Calculated properties

Compound	Space group	Theory	Band center of the strongest IR absorption [cm-1]	Intensity of the strongest infrared line [km/mol]	IR intensity summed over all modes [km/mol]	Wavenumber of the highest-lying longitudinal polar phonon [cm-1]
CaBiGaB2O7	Cmm2	DFT (r2SCAN)	1093	1419	11487	1213